DFT results

* ordered ScSb0.5As0.5 (space group P63/mmc, hexagonal): r²SCAN energy release (−ΔE) on reactive uptake of H2 0.14 eV per molecule, first-step H2 uptake by mass 1.06 %
* NiSc (space group Pm-3m, cubic): r²SCAN energy release (−ΔE) on reactive uptake of H2 1.85 eV per molecule, first-step H2 uptake by mass 0.97 %
* IrNb3 (space group Pm-3n, cubic): r²SCAN energy release (−ΔE) on reactive uptake of H2 0.49 eV per molecule, first-step H2 uptake by mass 0.86 %